At the RPBE//r²SCAN+rVV10 level, the etch step *TiCl3 + *Cl → TiCl4(g) (the Ti is an adatom, and takes Cl from the terrace) on Ti(0001) at a terrace loading of 3.4 Cl/nm² (1.19 nm² cell) (remark: not checked against measurements; its electronic state is in doubt; r2SCAN+rVV10's magnetism here may be an artefact) shows a ΔE_rxn including desorption of the products of 3.49 eV, a reaction energy with the product kept adsorbed in its lowest-energy geometry found of 0.73 eV and a negative of the adsorption energy of the gaseous product in its most stable adsorbed form found of 2.76 eV.
At the r²SCAN+rVV10//rev-vdW-DF2 level, Al(CH2CHCH2)Cl2_ads → Al(CH2CHCH2)Cl_ads + Cl_ads on aluminum-terminated Ni2Al3(10-11) (remark: this method puts whole depositions too far uphill) shows a reaction energy at infinite separation of the adsorbed species of -0.48 eV.
At the rev-vdW-DF2//r²SCAN+rVV10 level, the reaction H2O(g) → OH* + H* (dissociative adsorption) at facing atoms of two dimer rows (bare Si and bare Si) on (2×1) reconstruction of clean Si(001) (2.36 nm² cell) (remark: not checked against measurements; a state with two lone dangling bonds may have a lower, spin-polarized form) shows a reaction energy ΔE (separated reactants → product) of -2.04 eV.
At the optB88-vdW//rev-vdW-DF2 level, the conversion of adsorbed SiH4 and adsorbed iodine into adsorbed SiH3 and adsorbed HI on Si/Ti-terminated Ti5Si3(0001) (remark: not checked against measurements; the program warned about an electronic state) shows a reaction energy at infinite separation of the adsorbed species of 2.41 eV.